First-principles data

According to r2SCAN, Zr2O3Se (P21) has a shear modulus G of 46 GPa and a tensile modulus of 123 GPa.

According to r2SCAN, the (101) surface of AcSn3 (I4/mmm) has a vacuum work function of 4.0 eV.

At the r2SCAN level, Ir₂BaO₆ (No. 146) shows an average volume per atom of 15 Å^3/atom.

At the the study of adsorption in HSE06+D4 (starting from r2SCAN's structures) level, BeCu₂SiS₄(001) surface (No. 121) (slab: large) shows a CO adsorption energy (HSE06+D4) of -0.85 eV.

At the RPBE level, Cu₄BiNa₂O₈(101) surface (No. 139) (remark: relaxed again to a volume 8% larger than its try's) shows a DFT (RPBE) adsorption energy for O* of 2.70 eV, an energy of adsorption of OOH (GGA-RPBE) of 4.07 eV and a RPBE adsorption energy difference ΔE_O − ΔE_OOH of -1.38 eV.

According to r2SCAN+rVV10, Zr₈Si₉Te₈ (No. 115) has a theoretical density of 5.68 g cm⁻³, a cohesion energy of 5.22 eV per atom and a DOS(E_F) of 0.313 per eV per atom.

According to r2SCAN+U+rVV10, Ag15Co15Pt2InSbO38 (P3) has an interlayer sliding barrier of 3.02 meV Å⁻².

At the RPBE level, Zn₂₈Ir₂₈B(0001) surface (No. 143) (remark: on the B side of (0001), with the saddle 0.20 eV below the gas) shows an E_a(H₂O(g) dissociative adsorption, RPBE) of 0.00 eV.